Calculated properties

hexagonal TaN (P-62m), substitutional Ir on the Ta site, lowest-energy inequivalent site, rich limits bounded by the elemental phases or spontaneous vacancy formation, competing compounds not considered; r²SCAN (remark: not checked against measurements; may not be converged with the cell's size); defect formation energy of dissolved Ir, Ta-rich chemical potentials, bulk Ir reference: 3.95 eV; defect formation energy of dissolved Ir, N-rich chemical potentials, bulk Ir reference: 1.25 eV
GaAs, interstitial Co, charge +1, spin 1, about Td symmetry, nucleus: Ga with 4 As at 2.45 to 2.47 Å, 4.71 Å from the atom with the most spin, mean of 12 alike; r²SCAN on HSE06 geometries; integrated spin magnetization in the atom's Voronoi volume: 0.006 electrons
RuHCl(CO)3 + H2 → RuH2(CO)3 + HCl (gas-phase protonolysis); CCSD(T)//ωB97X-D3(BJ) (remark: the same calculation in ωB97M-V missed its lab check on transition metals' reaction enthalpies); enthalpy of reaction at 298 K: 83.4 kJ/mol
CoCp2 adsorbed on bare bixbyite In2O3(111), coverage 0.56 per nm², intact; r²SCAN+rVV10 (remark: a self-trapped state could be lower; the gap nearly closes, so it's sensitive to the cell and method); min. nonbonded d(H···O), H in adsorbate, O in surface: 1.89 Å; maximum change in Co–C bond length upon adsorption: -0.096 Å; largest Δd(C-C) on adsorption: 0.023 Å; maximum change in C–H bond length upon adsorption: 0.017 Å
NH2N* → NH2* + N* on Ir(100); optB88-vdW//rev-vdW-DF2 (remark: not checked against measurements); reaction energy with each species adsorbed separately: -1.15 eV
second intermediate in the aqueous cleavage of the Si-Si bond of Si(OH)-Si at a corner of a ten-atom cage cut from silicon and capped with H, as on a (111) face (a cluster model of silicon) by NH2O⁻, 3 further explicit waters, etchant at 1 mol/L, associative path; at this point: with the bond broken and a new group on the center; B3LYP-D4/C-PCM; distance between the central Si and the leaving Si: 3.067 Å
clean rutile TiO2(110) surface after O → 2 Br exchange at 5.2 O sites per nm², 1.15 nm² surface cell; r²SCAN+rVV10 (remark: a rebuilt layer, which a real surface needn't reach; sensitive to the slab's thickness); mean Bader charge on the unmodified surface, lifted Ti bonded to 4 added Br: 2.34 e; average Bader charge after modification on lifted surface Ti bonded to 4 added Br: 2.06 e; mean intact Ti–O back-bond length prior to modification for a raised surface Ti atom that binds 4 added Br: 1.920 Å; mean bond length after surface treatment for the retained back bonds to oxygen of a lifted surface titanium atom binding 4 added Br: 1.953 Å
tetragonal ordered In0.5Al0.5P (P-4m2), substitutional Li on the In site, Δμi = 0 for all elements, relative to the elemental phases; r²SCAN with HSE06 band edges (remark: not checked against measurements); formation energy with the Fermi level at midgap: 0.85 eV; defect charge state q (EF at midgap): -2 e
orthorhombic HfSi2 (Cmcm), unsupported nanowire of diameter 0.47 nm with its axis along [100], made, wire stoichiometry HfSi3, 4 atoms in the 1D unit cell; r²SCAN (remark: not checked against measurements; magnetic here, unlike the bulk, perhaps spuriously); energy ΔE above the bulk crystal at T = 0 K with diamond-phase Si as the reservoir for atoms in excess of stoichiometry: 1.857 eV per atom; nominal-area surface energy γ (0 K, excess atoms at the chemical potential of bulk Si in the diamond structure): 2.18 J/m2
α-Al2O3 (R-3c), Zn on Al's site next to Zn on Al's site, charge +1, spin 3/2, about C1 symmetry, nucleus: O with 3 Al at 1.88 to 2.01 Å and 1 Zn at 2.08 Å, 2.78 Å from the atom with the most spin; PBEsol on HSE06 geometries (remark: the ground state is unsure); ¹⁷O hyperfine coupling (Axx + Ayy + Azz)/3: -7.23 MHz; ¹⁷O dipolar hyperfine coupling T (A∥ = a_iso + 2T): -13.3 MHz; electric quadrupole interaction constant eQV_zz/h of O-17: -4.02 MHz; integrated spin magnetization in the atom's Voronoi volume: 0.251 electrons
cubic Cu (Fm-3m), pair of substitutional cobalt (replacing copper) and interstitial hydrogen atoms, 108-site supercell, pair separation 1.82 Å, 4 common host neighbors, H coordinated by 5 Cu; RPBE on rescaled r²SCAN geometries (remark: not checked against measurements); E_bind (> 0 attractive, < 0 repulsive): 0.179 eV
bilayer of a-Al2O3 on top of a-InGaZnO4, O atom (bonded to 3 Al at 1.73 to 1.95 Å; 3.0 Å from the defect's centre; 3.1 Å into the amorphous Al2O3 from the interface) at an O vacancy with added Cl (charge +1; 2.1 Å into the amorphous Al2O3 from the interface) in a stack; r²SCAN ΔSCF on HSE06 geometries (remark: atoms' shifts narrowly missed their lab check; one small model of the interface; includes a wider rearrangement of the stack); O 1s core-level shift relative to the same atom in the defect-free structure: 0.70 eV
chlorinated monoclinic HfO2(-111) bearing 2.3 terminal Cl/nm² and 6.9 μ-Cl/nm², recoil ejection of O from the surface, kick 25° from the outward normal at a random open azimuth to the O atom with 3 O-Hf bonds to the surface, 2.20 Å below the highest atom, 1.31 nm² cell at 0 K; RPBE on r²SCAN geometries (remark: not checked against measurements); neutral O removal energy at frozen geometry: 8.32 eV
gaseous GaMe2(hfac), name: (hexafluoroacetylacetonato)dimethylgallium; binary-encounter-Bethe (BEB) theory on G0W0 levels//ωB97X-D3(BJ) (remark: not checked against measurements); electron-impact ionization rate constant (Maxwellian EEDF, Te = 2 eV): 2.9e-16 m³/s; electron-impact ionization rate constant (Maxwellian EEDF, Te = 3 eV): 2.8e-15 m³/s; electron-impact ionization rate constant (Maxwellian EEDF, Te = 5 eV): 2.2e-14 m³/s; electron-impact ionization rate constant (Maxwellian EEDF, Te = 10 eV): 1.4e-13 m³/s
sinoite (Si2N2O), interstitial Cl, minimum-energy geometry along the jump path; r²SCAN (remark: not checked against measurements); lowest diagonal component of the elastic dipole tensor in its principal axes, for charge state +1 and a Fermi level at the valence band edge (positive if it swells the crystal): 3.4 eV; P2 (principal elastic dipole components ordered P1 ≤ P2 ≤ P3, positive = expansive), q = +1, EF = E_VBM: 5.9 eV; largest elastic dipole eigenvalue at charge +1, Fermi energy at the valence-band maximum (positive if the lattice expands): 6.9 eV
(SH + H)/Ge(100)-(2×1) (one pair per dimer, all SH on one side of the row), surface S atom (bonded to Ge, and to Mo of the adsorbate; 0.1 Å above the adsorbate-free surface's top heavy atom) beside the adsorbed product of the step S-H* + MoO2Cl2 → S-MoO2Cl* + HCl, θ = 0.78 nm⁻²; r²SCAN on r²SCAN+rVV10 geometries (remark: the product may have lower forms; less sure, as electrons probably drifted into a level that the hole pulls down); q_Bader(S) with the core hole (hole charge included): -0.44 e
rhombohedral AlF3, substitutional Bi on the Al site; HSE (remark: spin-orbit coupling matters here, and is left out; a charge may not be stable; the host's gap may be too narrow); charge-state transition level (0/-) referenced to the VBM: 9.18 eV; charge-state transition level (0/-) under the CBM: 1.36 eV; charge-state transition level (-/2-) referenced to the VBM: 9.30 eV; charge-state transition level (-/2-) under the CBM: 1.25 eV
polar orthorhombic HfO2 (space group Pca2_1) with 3.12% of the cations replaced by Ba and 6.25% by Nb, unstressed, one Hf29Nb2BaO64 SQS, +P to −P along the lowest unconstrained path located, 32 f.u. switched; r²SCAN+rVV10 (remark: not checked against measurements; the saddle is unconfirmed); switching barrier Eb: 55.3 meV per formula unit
3C-SiC, substitutional Ni on the Si site, 3C polytype, charge +1, spin 1/2, about C3v symmetry, nucleus: Si with 4 C at 1.88 to 1.89 Å, 3.07 Å from the atom with the most spin, mean of 3 alike; r²SCAN on HSE06 geometries; integrated spin magnetization in the atom's Voronoi volume: 0.005 electrons
reaction Rh(MeCp)(chd)* → Rh(MeCp)* + chd* on Rh(111) precovered with 10.2 H per nm², 1.57 nm² cell, chd: 1,3-cyclohexadiene; r²SCAN+rVV10//rev-vdW-DF2 (remark: the same calculation in rev-vdW-DF2 missed its lab check on clean surfaces' barriers; the saddle is mainly another motion than the bond's breaking; the slab's lower magnetic state isn't used); transition-state energy relative to the adsorbed reactant: 1.54 eV
substitutional B at a Si site of the coincidence interface joining Si-terminated NiSi2(111) to O-terminated alpha-quartz SiO2(0001), solute on an Si site 0.7 Å from the interface, one per 0.88 nm², 7:4 cell match, 19.1° rotation, SiO2 strain 2.4% and 2.4%; r²SCAN (remark: not checked against measurements; an idealized interface, with no sites tried inside the SiO2; the partner has distorted); ΔE_seg from a substitutional site in bulk NiSi2 (negative = attractive): -1.05 eV
a-In-Zn-O (cation ratio In:Zn = 5:1), In atom (neighbours O at 2.02, 2.14, 2.23 and 2.36 Å; H at 1.75 Å; nearest metal In at 3.16 Å; 1.75 Å from the defect) at an O vacancy with one H 2.1 Å away (charge -1; as H on metal; the missing O was bonded to 3 In; the metals nearest to the vacant site are In at 1.7 Å, In at 1.8 Å, In at 2.2 Å, In at 3.6 Å and In at 3.9 Å); r²SCAN ΔSCF (remark: not checked against measurements; a learned potential made the glass; the structure isn't a minimum in HSE06; metals trap two of the electrons, and in HSE06 such forms are almost never as stable as charge +1; without the cell's charged background, about 0.2 eV higher per unit of positive charge); XPS chemical shift ΔEb of the In 3d level relative to its mean in the defect-free film: 0.07 eV
hexagonal Co(20-21) slab (P6_3/mmc), non-reconstructed, misoriented from (10-10), terraces capped by a narrowly spaced plane pair, energetically preferred edge termination at the PBEsol level, its lowest-coordination site being Co with 8 nearest neighbors; RPBE on rescaled PBEsol geometries (remark: not checked against measurements); surface formation energy: 2.14 J/m2; vs experiment: Co (Fm-3m): mean surface energy = 2.282 J/m² (high temperature, near melting point)
a-Ga-Zn-O (cation ratio Ga:Zn = 1:2), Ga atom (bonded to 4 O; 3.83 Å from the defect) at an O vacancy with one H 3.8 Å away (charge -1; as H on metal; the missing O was bonded to 2 Ga and 1 Zn; the metals nearest to the vacant site are Zn at 1.7 Å, Ga at 1.8 Å, Zn at 2.1 Å, Zn at 2.4 Å and Zn at 2.8 Å); HSE06 on r²SCAN geometries (remark: such values missed their lab check; a learned potential made the glass; metals trap two of the electrons, and in HSE06 such forms are almost never as stable as charge +1); C_Q(⁷¹Ga): -7.3 MHz
Sn on Ga's site near the interface of amorphous SiO2 on amorphous InGaZnO4 (model 2), 3.5 Å into the amorphous InGaZnO4 from interface 1, at a site bonded to 4 O; HSE (remark: one site in one model; shallow levels aren't counted); only stable charge state within the gap of amorphous InGaZnO4: 1 e
a-SiO2 slab with a surface OH concentration of 4.1 per nm², reaction O-H* + O-Al(OiPr)2* → (O)2Al(OiPr)* + iPrOH (later ligand exchange; following O-H* + Al(OiPr)3 → O-Al(OiPr)2* + iPrOH; the grafted Al is bonded to one O and one OH of the surface), 1.45 nm² supercell; r²SCAN+rVV10 (remark: one patch of a glass that a learned potential made); vacuum-aligned highest occupied eigenvalue of the initial slab: -6.46 eV; lowest unoccupied energy level of the starting slab with respect to vacuum: -1.66 eV; change in outward electric dipole moment per cell on forming the activated complex from the unreacted surface: 0.16 e Å
amorphous In-Ga-Zn oxide (In:Ga:Zn = 1:2:1), In atom (bonded to 5 O; to 6 O without the defect; 2.11 Å from the defect) at an O vacancy (charge 0; the missing O was bonded to 2 In, 1 Ga and 1 Zn; nearest metals Zn at 1.7 Å, In at 2.1 Å, In at 2.1 Å, Ga at 2.5 Å and In at 3.3 Å); r²SCAN (remark: not checked against measurements; a learned potential made the glass; with the core hole its sign may differ); initial-state chemical shift of the In 1s binding energy from its mean in the defect-free film: 0.15 eV; change in the atom's initial-state In 1s binding energy on introducing the defect: 0.46 eV
amorphous indium gallium zinc oxide with an atomic ratio of In:Ga:Zn = 1:3:6, O atom (bonded to 1 In, 1 Ga and 2 Zn at 1.91 to 2.24 Å), defect-free, melt-quenched sample 5; HSE06 on r²SCAN geometries (remark: such values missed their lab check; a learned potential made the glass); C_Q(¹⁷O): -4.19 MHz
cubic BN, pair made of substitutional C on the N site and substitutional S on the N site, minimum-energy configuration at every charge state; HSE (remark: not checked against measurements); relaxation volume in charge state +1 with the Fermi level at the valence band maximum: 10.9 Å^3; relaxation volume at charge +1, Fermi level at the bottom of the conduction band: 11.4 Å^3; biaxial strain coefficient of the defect formation energy ((001) plane, tensile positive), lowest value over all orientations, charge state +1, Fermi energy at the valence-band edge: -456 meV/%; (dE_f/dε_∥)_max over orientations, (001) biaxial strain, tension positive, q = +1, EF = E_VBM: -368 meV/%; dE_f/dε for uniaxial stress ∥ [110] (ε > 0 in tension, q = +1, EF = E_VBM, min. over orientations): -232 meV/%; max. dE_f/dε over orientations (uniaxial stress ∥ [110], tensile ε > 0, q = +1, EF = E_VBM): -139 meV/%
a-Ga-Zn-O (cation ratio Ga:Zn = 2:1), Ga atom (with a share of the trapped electrons; neighbours O at 1.88, 1.90 and 1.93 Å; nearest metal Ga at 2.59 Å; 1.49 Å from the defect) at an O vacancy with one H 2.8 Å away (charge -1; as H on metal; the missing O was bonded to 2 Ga and 1 Zn; the metals nearest to the vacant site are Ga at 1.5 Å, Ga at 1.5 Å, Zn at 2.6 Å, Ga at 3.5 Å and Zn at 3.5 Å); r²SCAN ΔSCF (remark: not checked against measurements; a learned potential made the glass; metals trap two of the electrons; without the cell's charged background, about 0.2 eV higher per unit of positive charge); XPS chemical shift ΔEb of the Ga 2p level relative to its mean in the defect-free film: -0.40 eV
the reaction NiCp(NO)* → Ni(NO)* + (Cp)* on Ni/Si-terminated NiSi(111) precovered with 1.9 (Cp) per nm², 1.54 nm² cell; r²SCAN+rVV10//rev-vdW-DF2 (remark: the same calculation in rev-vdW-DF2 missed its lab check on clean surfaces' barriers; the surface itself rearranges; only an estimate, as no saddle converged; the clean surface's cell may differ in width); ETS(covered) − ETS(clean), both relative to the gas phase: 0.72 eV
cubic Y2O3 (Ia-3), pair made of substitutional F on the O site and substitutional F on the O site, charge state 0; r²SCAN; average net Bader charge of 2 yttrium atoms at a distance of 3.4 Å from the defect centre: 2.22 e; average net Bader charge of 2 oxygen atoms at a distance of 3.6 Å from the defect centre: -1.45 e; net Bader charge of one yttrium atom located 3.9 Å from the centre of the defect: 2.20 e; net Bader charge of one oxygen atom located 4.0 Å from the centre of the defect: -1.47 e; net Bader charge of one yttrium atom located 4.2 Å from the centre of the defect: 1.41 e; net Bader charge of one oxygen atom located 4.4 Å from the centre of the defect: -1.47 e